{"compound": "monoclinic HfO2", "system": "V_O–Zr_Hf complex, on the O site with 4 Hf neighbours at a mean 2.20 Å, net spin 0 μB at charge 0 and 1 μB at charge -1", "method": "HISS", "remark": "this method missed its lab check", "acceptor ionization energy (0/-) [eV]": 5.87, "(0/-) acceptor level below the conduction band [eV]": 0.71}
{"compound": "Si2CN4", "space_group": "Aea2", "system": "S on N's site, on the 8b site with 1 C neighbours at a mean 1.21 Å", "method": "G0W0 from r2SCAN + r2SCAN relaxation energies", "remark": "the host's gap may be too narrow; not converged with the cell's size; not checked against measurements", "(+/0) donor level above the valence band [eV]": 3.27, "acceptor ionization energy (0/-) [eV]": 4.34}
{"compound": "ZnInGaO4", "space_group": "R3m", "system": "Na_Zn", "method": "HSE06", "remark": "a lower state may be missing; the host's gap may be too narrow; not checked against measurements", "acceptor ionization energy (0/-) [eV]": 0.66, "(0/-) acceptor level below the conduction band [eV]": 2.40}
{"compound": "α-As2Te3", "system": "C_i", "method": "DD-RSH-CAM", "remark": "a charge may not be stable; a lower state may be missing; spin-orbit coupling matters here, and is left out; this method missed its lab check", "(4+/2+) transition level above the valence band [eV]": 0.01, "(4+/2+) transition level below the conduction band [eV]": 0.60, "(2+/+) double donor level above the valence band [eV]": 0.15, "(2+/+) double donor level below the conduction band [eV]": 0.45}
{"compound": "GeAsSe", "space_group": "Pnna", "system": "Si on Se's site", "method": "HSE06", "(2+/0) transition level above the valence band [eV]": 0.60, "(2+/0) transition level below the conduction band [eV]": 1.71, "(0/2-) transition level above the valence band [eV]": 1.81, "(0/2-) transition level below the conduction band [eV]": 0.50}
{"compound": "zinc-blende GeSi", "space_group": "F-43m", "system": "Ba_Ge", "method": "HSE06", "remark": "not converged with the cell's size", "acceptor ionization energy (0/-) [eV]": 0.50, "(0/-) acceptor level below the conduction band [eV]": 0.60}
{"compound": "single S atom adsorbed on a suspended 2H-MoTe2 monolayer", "method": "dielectric-dependent range-separated hybrid r2SCAN", "remark": "the defect holds the carrier little better than the perfect sheet does; a charge is only barely stable; such values missed their lab check", "acceptor ionization energy (0/-) [eV]": 1.75, "(0/-) acceptor level below the conduction band [eV]": 0.15, "vacuum-aligned ε(0/-1) [eV]": -3.65}
{"compound": "alpha-quartz SiO2", "space_group": "P3221", "system": "Ga_Si", "method": "r2SCAN with HSE06 band edges + a polaron self-interaction correction", "remark": "the host's gap may be too narrow; this method missed its lab check", "acceptor ionization energy (0/-) [eV]": 2.59, "(0/-) acceptor level below the conduction band [eV]": 5.21}
{"compound": "HfZrO4", "space_group": "Cmmm", "system": "N_O, on the 4g site with 1 Hf + 2 Zr neighbours at a mean 2.10 Å", "method": "r2SCAN with HSE06 band edges", "remark": "an unsure finite-size correction; the host's gap may be too narrow; this method missed its lab check", "(5+/0) transition level above the valence band [eV]": 1.42, "(5+/0) transition level below the conduction band [eV]": 3.88}
{"compound": "Si", "system": "Ca_Si", "method": "DD-RSH-CAM", "remark": "a charge may not be stable; not converged with the cell's size", "(+/0) donor level above the valence band [eV]": 0.43, "donor ionization energy (+/0) [eV]": 0.66, "acceptor ionization energy (0/-) [eV]": 0.59, "(0/-) acceptor level below the conduction band [eV]": 0.50, "(-/2-) double acceptor level above the valence band [eV]": 0.90, "(-/2-) double acceptor level below the conduction band [eV]": 0.19}
{"compound": "zinc-blende InP", "space_group": "F-43m", "system": "Li on In's site", "method": "r2SCAN+rVV10 with HSE06 band edges + a hydrogenic model with r2SCAN's band mass", "acceptor ionization energy (0/-) [eV]": 0.04, "(0/-) acceptor level below the conduction band [eV]": 1.37, "(-/2-) double acceptor level above the valence band [eV]": 0.18, "(-/2-) double acceptor level below the conduction band [eV]": 1.24}
{"compound": "N_O defect in a-In-Zn-O (In/Zn = 5/1)", "system": "mean over sites", "method": "HSE06", "remark": "a learned potential made the glass; not checked against measurements, and a related check on crystals missed", "(+/-) transition level above the valence band [eV]": 1.77}
{"compound": "Ge", "system": "Co_Ge, net spin 2 μB at charge -1 and 3 μB at charge -2", "method": "r2SCAN", "remark": "depends on the cell's size; this level is far from its measurements; this method missed its lab check", "(-/2-) double acceptor level above the valence band [eV]": 0.31, "(-/2-) double acceptor level below the conduction band [eV]": 0.13, "experiment": "Ge (Fd-3m): defect level above the valence band 0.25 eV (for Co, double acceptor, first ionization), defect level below the conduction band 0.3 eV (for Co, double acceptor, A2- state)"}
{"compound": "m-ZrO2", "system": "Ti_i", "method": "DD-RSH-CAM", "remark": "a lower state may be missing; less sure for a partly filled d or f shell; a charge may not be stable; this method missed its lab check", "(+/0) donor level above the valence band [eV]": 5.43, "donor ionization energy (+/0) [eV]": 0.86, "acceptor ionization energy (0/-) [eV]": 5.50, "(0/-) acceptor level below the conduction band [eV]": 0.79}
{"compound": "sinoite (Si2N2O)", "system": "Zn_Si, in its lowest form at each charge", "method": "HSE06", "remark": "not checked against measurements", "acceptor ionization energy (0/-) [eV]": 1.20, "linear pressure coefficient of ε(0/-1) − E_VBM [meV/GPa]": 15, "d(EC − ET)/dp, 0/-1 level [meV/GPa]": 42}
{"compound": "Mg substitutional at the W site of freestanding single-layer 2H-WSe2", "method": "rev-vdW-DF2", "remark": "such values missed their lab check", "(+/0) donor level above the valence band [eV]": -0.04, "donor ionization energy (+/0) [eV]": 1.64, "vacuum-aligned ε(+1/0) [eV]": -5.36, "acceptor ionization energy (0/-) [eV]": 0.79, "(0/-) acceptor level below the conduction band [eV]": 0.80, "vacuum-aligned ε(0/-1) [eV]": -4.52}
{"compound": "3R-MoS2", "space_group": "R3m", "system": "Cu_Mo", "method": "HSE06", "remark": "less sure for a partly filled d or f shell; this method missed its lab check", "acceptor ionization energy (0/-) [eV]": 0.28, "(0/-) acceptor level below the conduction band [eV]": 1.06, "(-/2-) double acceptor level above the valence band [eV]": 0.91, "(-/2-) double acceptor level below the conduction band [eV]": 0.43}
{"compound": "F adatom on freestanding monolayer 1T-HfSe2", "method": "r2SCAN+rVV10+SOC", "remark": "a shallow level, mostly set by the cell's size; depends on the cell's size; such values missed their lab check", "acceptor ionization energy (0/-) [eV]": 0.18, "(0/-) acceptor level below the conduction band [eV]": 0.61, "vacuum-aligned ε(0/-1) [eV]": -5.54}
{"compound": "Sb on B's site beside a vacancy of N in free-standing monolayer h-BN", "method": "dielectric-dependent range-separated hybrid r2SCAN", "remark": "such values missed their lab check", "(+/0) donor level above the valence band [eV]": 2.75, "vacuum-aligned ε(+1/0) [eV]": -5.10, "acceptor ionization energy (0/-) [eV]": 4.96, "vacuum-aligned ε(0/-1) [eV]": -2.88}
{"compound": "N substitutional at the S site of freestanding single-layer 2H-WS2", "method": "rev-vdW-DF2", "remark": "such values missed their lab check", "(+/0) donor level above the valence band [eV]": -0.19, "donor ionization energy (+/0) [eV]": 2.06, "vacuum-aligned ε(+1/0) [eV]": -6.12, "acceptor ionization energy (0/-) [eV]": 0.81, "(0/-) acceptor level below the conduction band [eV]": 1.05, "vacuum-aligned ε(0/-1) [eV]": -5.12}
{"compound": "beta-Si3N4", "space_group": "P63/m", "system": "Y_Si, net spin 1 μB at charge 0 and 0 μB at charge -1", "method": "DD-r2SCAN", "acceptor ionization energy (0/-) [eV]": 1.20, "(0/-) acceptor level below the conduction band [eV]": 5.75}
{"compound": "3C-SiC", "space_group": "F-43m", "system": "interstitial B", "method": "HSE06", "remark": "a lower state may be missing; a charge may not be stable; this method missed its lab check", "(3+/2+) triple donor level above the valence band [eV]": 1.40, "(3+/2+) triple donor level below the conduction band [eV]": 0.83, "(2+/+) double donor level above the valence band [eV]": 1.59, "(2+/+) double donor level below the conduction band [eV]": 0.63}
{"compound": "alpha-AlF3", "space_group": "R-3c", "system": "Ru_i", "method": "DD-RSH-CAM", "remark": "a lower state may be missing; less sure for a partly filled d or f shell; the host's gap may be too wide; the guest may have taken a host atom's site; this method missed its lab check", "(3+/2+) triple donor level above the valence band [eV]": 6.18, "(3+/2+) triple donor level below the conduction band [eV]": 9.34}
{"compound": "Pb2ZrTiO6", "space_group": "R3m", "system": "As_Pb, on the 3a site with 9 O neighbours at a mean 2.77 Å", "method": "HSE06", "remark": "the host's gap is unsure; this method missed its lab check", "(3+/+) transition level above the valence band [eV]": 0.46, "(3+/+) transition level below the conduction band [eV]": 3.46, "(+/0) donor level above the valence band [eV]": 3.25, "donor ionization energy (+/0) [eV]": 0.68}